First-principles data

r2SCAN+D3 run on RbSbAsF7 (No. 1) finished: net magnetic moment μ = 0.00 Bohr magnetons per atom
DFT-PBE run on LaCeAsTe (No. 11) finished: formation energy from the elements = -1.53 eV per atom